PrPd2Sn4 (space group Pnma) was studied in r2SCAN+rVV10, where its bulk modulus equals 83 GPa.